Calculated properties

Q: What does r²SCAN give for Ca-site Na in tetragonal ordered Sr0.8Ca0.2O in I4/m (1 out of 4) (remark: doubtful: the moment doesn't fit the electron count, so bands are partly filled on this k-mesh)?
A: The total magnetic moment per cell is 0.806 μ_B and the maximum local spin moment is 0.074 μ_B.

Task: estimate the r²SCAN result for Sc-site Sn (site 2 of 4) in rhombohedral Sr3Sc4O9 in R3 (1 out of 8).
Answer: substitution energy 6.78 eV

Task: estimate the r²SCAN result for orthorhombic RbSr2BiO5(100) in Immm (8.5 Å thick film).
Answer: ionization potential 4.34 eV

Q: What does r²SCAN give for cubic RuRhAlSi(110) in F-43m (10.4 Å thick film)?
A: The electron work function is 4.92 eV.

Q: What does r²SCAN+D3(BJ) give for orthorhombic NbVO5 in Pmn21?
A: The cell volume per atom is 13.0 Å3/atom.

Task: estimate the rev-vdW-DF2 result for the neutral Te vacancy in hexagonal Zr2BTe in P63/mmc (32-atom cell, μi = μi(pure element)) (remark: doubtful: it includes the strain energy of another functional's geometry).
Answer: defect formation energy 3.48 eV

Task: estimate the TM result for a neutral S vacancy (site 1 of 2) in TiMo3S2Te6 in P3m1 (36-atom cell).
Answer: DOS within ~0.4 eV of EF 0.434 states/eV per atom

Q: What does GGA-PBEsol give for ilmenite-type calcium metastannate(11-20) (8.3 Å thick film)?
A: The theoretical Eg (direct) is 2.158 eV.